{"compound": "Fr2NaFeCl6", "space_group": "Fm-3m", "method": "r2SCAN", "mean atomic volume [Å^3/atom]": 28.6}
{"compound": "Zr6MnSnPb", "space_group": "P-6", "method": "PET-OMat-S (machine-learned potential)", "mean atomic volume [Å^3/atom]": 21.9}
{"compound": "RbInPo", "space_group": "Cmcm", "method": "PET-MAD-S 1.6 (machine-learned potential)", "mean atomic volume [Å^3/atom]": 41.6}
{"compound": "InBiTe2", "space_group": "Cm", "method": "PBEsol", "mean atomic volume [Å^3/atom]": 33.1}
{"compound": "Mg4Ag5Sn", "space_group": "P4/mmm", "method": "r2SCAN", "mean atomic volume [Å^3/atom]": 18.8}
{"compound": "BaNiCu2", "space_group": "R3m", "method": "SevenNet-0 (machine-learned potential)", "mean atomic volume [Å^3/atom]": 21.4}
{"compound": "ordered In0.6Al0.4Sb", "space_group": "R3m", "method": "r2SCAN", "mean atomic volume [Å^3/atom]": 32.8}
{"compound": "Na3FeSiCO7", "space_group": "P21/m", "method": "PBEsol", "remark": "not the ground state", "mean atomic volume [Å^3/atom]": 11.6}
{"compound": "PtPd3Se8", "space_group": "C2/m", "method": "rVV10", "mean atomic volume [Å^3/atom]": 21.2}
{"compound": "LiY", "space_group": "Cmmm", "method": "r2SCAN", "mean atomic volume [Å^3/atom]": 26.2}
{"compound": "Ta3Au2", "space_group": "I4/mmm", "method": "vdW-DF3-opt1", "mean atomic volume [Å^3/atom]": 17.4}
{"compound": "WAlGe", "space_group": "I4mm", "method": "PBEsol", "mean atomic volume [Å^3/atom]": 14.9}
{"compound": "Ti3Fe2Ru4Si3", "space_group": "Imm2", "method": "HISS+SOC", "mean atomic volume [Å^3/atom]": 12.4}
{"compound": "CoPd4Al5", "space_group": "P4/mmm", "method": "PBEsol", "mean atomic volume [Å^3/atom]": 13.5}
{"compound": "Heusler MnRh2Si", "method": "PBEsol", "mean atomic volume [Å^3/atom]": 12.9}
{"compound": "YPdAuIn", "space_group": "F-43m", "method": "PBEsol", "mean atomic volume [Å^3/atom]": 19.6}